Calculations on a complex of a substitutional Be dopant and the C self-interstitial in carbon in Fd-3m (charge -1, spin 1/2, about C1 symmetry, nucleus: C with 4 C at 1.49 to 1.56 Å, 2.17 Å from the atom with the most spin) with PBEsol on HSE06 geometries (remark: this charge is never the stable one) yield a ¹³C Fermi contact term a of 38.0 MHz, a b(¹³C) (where A∥ = a + 2b) of 3.75 MHz and a ∫(ρ↑ − ρ↓) dV over the atom's Voronoi cell of 0.033 electrons.
With DD-PBE0 on HSE06 geometries, we obtain for a complex of Mg replacing Si and Mg replacing Si in 4H-silicon carbide (4H polytype, charge -1, spin 3/2, on the hexagonal site of Si and the quasi-cubic site of Si, about C1 symmetry, nucleus: C with 2 Si at 1.80 Å and 2 Mg at 2.07 to 2.09 Å, with the most spin) a ¹³C Fermi contact term a of 13.8 MHz, a b(¹³C) (where A∥ = a + 2b) of 16.8 MHz and a ∫(ρ↑ − ρ↓) dV over the atom's Voronoi cell of 0.618 electrons.